compound & space group & case & functional & result \\
\hline
monoclinic C₁₆H₁₁BrO & P2₁/c & P = 3 GPa & HSE06+D3 & a-axis length 8.700 Å; unit-cell edge length b 7.686 Å; length of lattice vector c 16.73 Å; mass per unit volume 1.901 g/cm^3; ⟨dNN⟩ 1.173 Å; shortest H–neighbor distance in the first coordination shell 1.077 Å \\
trigonal Al₃B₃N₄As₂ & P3m1 & - & r2SCAN+rVV10 & a-axis length 2.950 Å; length of lattice vector c 17.95 Å; mass per unit volume 3.919 g/cm^3; ⟨dNN⟩ 1.763 Å; shortest As–neighbor distance in the first coordination shell 1.943 Å; longest As–X distance (X = first-shell neighbor) 2.023 Å \\